{"formula": "4H-SiC", "sg": "P63mc", "case": "As on Si's site, site 2a at 0 0 0", "xc": "r²SCAN with HSE06 band edges", "remark": "further charges may be stable", "transition level below conduction band (+1/0) [eV]": 0.05, "experiment": "SiC (4H, P63mc): defect level below the conduction band 67 meV (for As, donor, hexagonal site, Hall effect)"}
{"formula": "monoclinic O2Zr", "case": "point defect Cu_Zr", "xc": "HSE06", "remark": "further charges may be stable", "transition level below conduction band (0/-1) [eV]": 4.12, "transition level above valence band (-1/-2) [eV]": 1.32, "transition level below conduction band (-1/-2) [eV]": 3.93, "transition level above valence band (-2/-3) [eV]": 4.15, "transition level below conduction band (-2/-3) [eV]": 1.11}